Calculated properties

Calculations on Al3 Cu1 Ni1 [P3m1] with DFT (PBEsol) yield a density of 4.84 g/cm³ and a states at Fermi level of 0.20 per eV per atom.
Calculations on Ag1 F8 Hg1 Na4 [Cmmm] with DFT (r2SCAN) yield a density of 4.61 g/cm³, an energy above competing phases of 64 meV/atom and a cohesive energy of 3.31 eV/atom.
Calculations on In2Th3I12Cl2 [C2] (no spin) with r2SCAN+rVV10 yield a density of 5.48 g/cm³ and a cohesive energy of 3.62 eV/atom.
With DFT (r2SCAN), we obtain for Co1 Na5 O4 [C2] a density of 2.92 g/cm³, an energy above competing phases of 48 meV/atom and a cohesive energy of 3.55 eV/atom.